formula	space group	case	theory	remark	top zone-centre optical mode [cm-1]
VTe2	P-3m1	+2.4% shear strain between [1-100] and [0001]	DFT-LDA	without LO-TO splitting	292
VNi2	Cmcm	-	MACE-MPA-0 (machine-learned potential)	without LO-TO splitting	234
LaAgCdP2	P3m1	-	DFT (PBEsol)	without LO-TO splitting	282
KBrCl2	R-3m	-	PET-MAD-S 1.6 (machine-learned potential)	without LO-TO splitting	269
MgCd2HgTe4	Pm	at 4 GPa	DFT (r2SCAN)	without LO-TO splitting	282
Hg6SSe2Te3	#156	-	PET-OMAD-S (machine-learned potential)	without LO-TO splitting	237
Hf4NiZn	#65	in the unit cell of Hf4PdZn	MACE-MPA-0 (machine-learned potential)	without LO-TO splitting	148
Y2ZnIn	#225	ε_biax = +1% in the (110) plane	hybrid DFT (HSE06)	without LO-TO splitting	153